Simulation summary

crystal & space group & theory & calculated electronic band gap [eV] \\
\hline
Ca$_{3}$Al$_{2}$Sn$_{3}$ & Pnma, No. 62 & HSE06 hybrid DFT & 0.00 \\